Calculations on BaAl2HfO6 (P-1) with hybrid DFT (HSE06) yield a calculated energy band gap of 6.53 eV.
With hybrid DFT (HSE06), we obtain for Ca11PbO12 (P-3m1) an enthalpy of formation of -2.80 eV per atom.
Calculations on KCu3Zr2O6 (P63/mcm) with hybrid DFT (HSE06) yield a calculated direct gap Eg^dir of 3.44 eV and a calculated Eg^SOC of 3.43 eV.
Calculations on Zn4Ti3Ge3O16 (P1) with DFT (r2SCAN) yield a calculated density of 5.35 g/cm³, an energy relative to competing phases of 62 meV/atom and an E_coh of 5.21 eV per atom.
Calculations on Sr3N2H4 (R-3m) with hybrid DFT (HSE06) yield a calculated energy band gap of 3.16 eV.
Calculations on CaBAsO5 (P31) with DD-RSH-CAM with spin-orbit coupling yield a calculated energy band gap of 8.07 eV.
With DFT (r2SCAN), we obtain for tin telluride (SnTe) (Pnma) a calculated density of 6.07 g/cm³, an energy relative to competing phases of 10 meV/atom and an E_coh of 3.02 eV per atom. In the lab, SnTe (Fm-3m) shows a density of 6.48 g/cm³ and a cohesive energy of 568 kJ/mol, or 2.94 eV per atom (heats of formation).
With r²SCAN+rVV10, we obtain for indium monotelluride (InTe) (C2/m) a calculated density of 5.66 g/cm³, an energy relative to competing phases of 5 meV/atom and an E_coh of 2.99 eV per atom. In experiments on InTe (I4/mcm), the density is 6.29 g/cm³ (298 K).
With DFT (r2SCAN), we obtain for a (112)-oriented surface of TiAl3-type HfGa3 an E_surf of 1.37 J m⁻².
Calculations on MnHAsO3 (P-31m) with r²SCAN+U+rVV10 yield an atomic volume of 14.5 A^3/atom.
Calculations on Hf2CN (P63/mmc) with DFT (r2SCAN) yield an enthalpy of formation of -1.39 eV per atom.
With hybrid DFT (HSE06), we obtain for Ga2Al4O9 (C2/c) an enthalpy of formation of -2.73 eV per atom.
Calculations on WAs2O7 (P1) with r²SCAN+U (remark: the crystal is unstable) yield an O2 release energy of 0.83 eV per molecule.
Calculations on SmMnSi2 (Cmcm) with DFT (r2SCAN) yield an atomic volume of 17.9 A^3/atom.
With DFT (r2SCAN), we obtain for Y23AgAl8O48 (P1) an atomic volume of 13.0 A^3/atom.
Calculations on SrNdGaO4 (Aem2) with HSEsol yield a calculated density of 6.85 g/cm³ and an energy relative to competing phases of -2 meV/atom.
Calculations on Mg15Zn4O19 (P63) with hybrid DFT (HSE06) yield an enthalpy of formation of -2.46 eV per atom.
Calculations on InGa7Sb8 (F-43m) with r²SCAN+rVV10 yield an enthalpy of formation of -0.20 eV per atom.
With DFT (r2SCAN), we obtain for LaSc2O4 (R-3m) an atomic volume of 14.8 A^3/atom.
Calculations on MgRuSn (Cmcm) with DFT (r2SCAN) yield a magnetic moment of 0.00 μ_B/atom.
With DFT (r2SCAN), we obtain for Rb2Ag2HfTe4 (P42/mcm) an enthalpy of formation of -0.89 eV per atom.
Calculations on HfTi2Ga (Cmcm) with DFT (r2SCAN) yield a rigidity modulus of 44 GPa and an E-modulus of 117 GPa.
With DFT (r2SCAN), we obtain for the (113) surface of CsLaTe4 (P4/nbm) an E_surf of 0.34 J m⁻².
Calculations on titanium(IV) nitrate (Ti(NO3)4) (P21/c) with r²SCAN+rVV10 yield a bulk elastic modulus of 13 GPa.
With DFT (r2SCAN), we obtain for a (101)-oriented surface of LiSrOF (Pnma) an E_surf of 0.63 J m⁻².
Calculations on a (0001)-oriented surface of Pb2ThO4 (R-3m) with DFT (r2SCAN) yield an E_surf of 0.04 J m⁻².
With hybrid DFT (HSE06), we obtain for CaIr2P2 (P3221) a calculated energy band gap of 0.72 eV.
With DFT (r2SCAN), we obtain for a (151)-oriented surface of Al5Ge (Cmmm) an E_surf of 0.81 J m⁻².
Calculations on Ba2PdO3 (Immm) with DFT (r2SCAN) yield a magnetic moment of 0.00 μ_B/atom.
Calculations on NaMgAlH6 (P321) with DFT (r2SCAN) yield an ε_STH − ε_VBM of 2.55 eV and an EST(h⁺) of 0.74 eV.
Calculations on Zn3CrN4 (Pmn21) with hybrid DFT (HSE06) yield a calculated energy band gap of 2.12 eV.
Calculations on the (010) surface of V2MoO8 (Pmn21) (on: anion) with r²SCAN+U yield an anion-site hydrogen adsorption energy ΔE_ads of -1.12 eV.